BaTiPt (space group P4/nmm), Ni atom occupying a Pt lattice site, 1 of 8 replaced by r2SCAN -> energy of substitution 2.03 eV
La6SiGe2Se3 (space group P-1), Sb substituting for Ge, 1 in 6 by PBEsol -> energy of substitution -0.97 eV
MnCo3Al2 (space group P4/mmm), (101) surface, 5.4 Å film by HSE06 -> net magnetization 1.37 μB per atom
Ga4Al4NP7 (space group Cm), neutral O interstitial, 32-atom cell, μ_i = μ_i(pure element) by HSE06 (remark: doubtful: it includes the strain energy of another functional's geometry) -> formation enthalpy -2.10 eV
CdHgZn2Te4 (space group Amm2), neutral Te self-interstitial, 32-atom cell, μ_i = μ_i(pure element) by PET-MAD-S 1.6 (machine-learned potential) (remark: doubtful) -> formation enthalpy 2.05 eV
L12 VPd3 by HSE06 -> DOS within ~0.4 eV of E_F 0.492 states/eV per atom, spin polarization near the Fermi level 21.83 %, maximum local spin moment 1.980 μ_B
ordered Sc0.75In0.25N (space group I4/mmm), Ge atom occupying an In lattice site, 1 of 4 replaced by PET-OMat-S (machine-learned potential) -> energy of substitution 0.65 eV
Y3Ag2Al (space group P-3m1), neutral Ag vacancy, 36-atom cell, μ_i = μ_i(pure element) by r2SCAN -> formation enthalpy 1.23 eV
Ga6NP3As2 (space group Pm), neutral As vacancy (site 1 of 2), 24-atom cell, μ_i = μ_i(pure element) by PBEsol+D3(BJ) (remark: doubtful: it includes the strain energy of another functional's geometry) -> formation enthalpy 2.73 eV
BaSn2Te3 (space group C2/c), (100) surface, 14.0 Å film by r2SCAN -> E_surf 0.21 J/m^2
Cd2ZnTe3 (space group Cc), (010) surface, 6.7 Å film by HSE06 -> average nearest-neighbor distance 2.673 Å, slab thickness d between the centres of the outermost atoms 4.962 Å, separation of the closest pair of atoms 2.600 Å
Ag2TeSO6 (space group Cm) by OFR2 (remark: doubtful: it includes the strain energy of another functional's geometry) -> AgSO3–AgTeO3 mixing energy (C2/m endmembers as reference) 8.372 meV atom⁻¹
BaFeRhP2 (space group I-4m2) by HSE06 -> DOS within ~0.2 eV of E_F 0.262 states/eV per atom
Sr5Ta4O15 (space group P-3m1) by HSE06+BSE -> electron–hole binding energy of the lowest direct excitonic state 0.520 eV, index of refraction at 589 nm (excitons included) 2.182
cinnabar-type HgSe (space group P3221), Bi atom occupying a Se lattice site, 1 of 12 replaced by r²SCAN+D3(BJ) -> net μ_spin per cell 1 μ_B, maximum local spin moment 0.296 μ_B
VSiTe (space group P4/nmm), sheet, 2-layer-thick film by r2SCAN -> DOS within ~0.2 eV of E_F 0.563 states/eV per atom
SrLaZn2Si2 (space group P-3m1), (11-20) surface, 4.2 Å film by TASK -> work function Φ 2.66 eV
Ba6PdAg5 (space group Cmmm), (100) slab, 8.4-Å-thick slab by N12 (remark: doubtful: it includes the strain energy of another functional's geometry) -> E_surf 0.43 J/m^2
La6AuAg2 (space group P-3m1) by LDA -> DOS within ~0.2 eV of E_F 1.039 states/eV per atom
La2CrGa6 (space group Fm-3m), (110) slab, 9.4-Å-thick slab by PBEsol (remark: not the ground state) -> DOS within ~0.2 eV of E_F 0.608 states/eV per atom, spin polarization near the Fermi level 5.61 %, maximum local spin moment 3.260 μ_B
RbNaMgO2, (001) film, thickness t ≈ 9 Å (ordered-cell indices), K substitution at the outermost Rb sites by rVV10 -> computed band gap 1.67 eV
La3Au3AlGa5 (space group Cm) by EV93 -> DOS within ~0.4 eV of E_F 0.479 states/eV per atom
Mg2TaN3 (space group C2/m), (010) surface, 13.9 Å film by PBEsol -> E_surf 3.21 J/m^2
In2AlGa2P4As (space group Cm) by PET-OMAD-S (machine-learned potential) -> average volume per atom 22.6 Å^3/atom
TaNbRu5Co (space group P4/mmm), neutral Nb-on-Ta antisite defect, 32-atom cell, μ_i = μ_i(pure element) by mBEEF (remark: doubtful: it includes the strain energy of another functional's geometry) -> formation enthalpy 0.21 eV
Cu3InTiSe4 (space group P-43m) by MACE-MPA-0 (machine-learned potential) -> average volume per atom 25.2 Å^3/atom
Al2SiSe (space group I-42d), (110) surface, 10.1 Å film by LDA -> E_vac − E_VBM 5.29 eV
Hf2TiC2 (space group C2/m), (001) slab, 17.6-Å-thick slab by r²SCAN+rVV10 (remark: doubtful: it includes the strain energy of another functional's geometry) -> E_surf 2.42 J/m^2
double perovskite Sr2AlTaO6 (space group Fm-3m), Se atom occupying an O lattice site, 1 of 24 replaced by vdW-DF -> computed largest gap near E_F 3.148 eV, computed ε(lowest unoccupied) − ε(highest occupied) 3.148 eV
ordered PbSe0.25Te0.75 (space group Pmmm), neutral O interstitial, simulation box of 32 atoms by HSE06 -> computed largest gap near E_F 1.051 eV, computed ε(lowest unoccupied) − ε(highest occupied) 1.051 eV
SrO3 (space group Aea2), (100) slab, 11.7-Å-thick slab by r²SCAN+D3(BJ) -> E_surf 0.66 J/m^2
CoCr2Te4 (space group C2/m) by HSE12 -> DOS within ~0.2 eV of E_F 0.211 states/eV per atom, spin polarization near the Fermi level 31.48 %, maximum local spin moment 3.510 μ_B